DFT results

one adsorbed tantalum atom at a step with a triangular microfacet (B type) on the (0001) surface of hafnium
functional: transition-state theory on PBEsol
remark: the same calculation in r2SCAN+rVV10 missed its lab check on barriers; the search for paths was incomplete; the adatom is metastable, as it's lower once it enters or rearranges the surface; a saddle lies slightly off the traced path
jump rate per path over the step edge to the lower terrace at 25 °C: 2.7e-13 s⁻¹
jump rate per path over the step edge to the lower terrace at 100 °C: 2.5e-08 s⁻¹
jump rate per path over the step edge to the lower terrace at 250 °C: 0.011 s⁻¹
jump rate per path over the step edge to the lower terrace at 400 °C: 15 s⁻¹